DFT (PBEsol) predicts that rhombohedral Ga4InP4Sb [#160] (-0.5% uniaxial deformation along [0001]) has an a of 4.006 Å, a unit cell dimension c of 48.93 Å, a density of 4.683 g/cm^3, an average nearest-neighbor distance ⟨d_NN⟩ of 2.394 Å, a min. In–1NN distance of 2.494 Å and a largest In–ligand distance in the first coordination shell of 2.535 Å.
PET-OMat-S (machine-learned potential) predicts that monoclinic Mg3Cd3SeTe5 [#8] has an isotropic shear modulus μ (Hill approximation) of 13.45 GPa and a Young's modulus E in the Hill approximation of 35.87 GPa.